Simulation summary

r2SCAN+rVV10 predicts that a neutral Sn atom on Al's site in clean AlN(10$\bar{1}$0) surface (1.23 nm² slab cell) (remark: this method missed its lab check; the reference's carrier lies at the surface, so it depends on that one's depth) has a surface segregation energy referenced to layer 6, negative if favored of -2.77 eV, an E$_{seg}$ (layer 6 → layer 2), negative if favorable of -1.00 eV, an E$_{seg}$ (layer 6 → layer 3), negative if favorable of -0.44 eV and a segregation energy from the sixth to the fourth atomic layer, negative if favourable of -0.40 eV.